Calculated properties

formula; system; method; remark; net Ir GPC at 400 °C [atoms/nm²]
Ir deposited on Ir(111) by thermal ALD with the (MeCp)Ir(COD) → O3 → H2 pulsing sequence; doses: 10 Pa for 2 s then 100 Pa for 10 s then 100 Pa for 10 s, with 5 s purges, cod: 1,5-cyclooctadiene; a mean-field microkinetic model on optB88-vdW//rev-vdW-DF2 (worse than guessing on published processes); "this model missed its lab check; the model has no sink for the precursor's carbon, so any that stays limits growth; etching; that may be false, as this functional puts deposition too far uphill; the outcome rests on a by-product's vapour pressure, which is very unsure; etching may be this functional's error"; -0.67